Q: What does r2SCAN meta-GGA give for CuAgIn2 in Imm2?
A: The density of states at the Fermi level is 0.29 per eV per atom.